Calculated properties

Pt(MeCp)Me3 adsorbed on bare Ge(100), with buckled dimers (p(2×2)), coverage 0.78 per nm², intact
functional: r2SCAN+rVV10
remark: partly dissociated, with a bond stretched by over 18%; at best metastable, as a reacted form is lower in r2SCAN+rVV10
shortest Pt-Ge bond length between adsorbate and surface: 2.62 Å
shortest C-Ge bond length between adsorbate and surface: 2.06 Å
largest Δr(Pt–C) upon adsorption: 1.692 Å
largest C-C bond length change upon adsorption: 0.070 Å
largest Δr(C–H) upon adsorption: 0.016 Å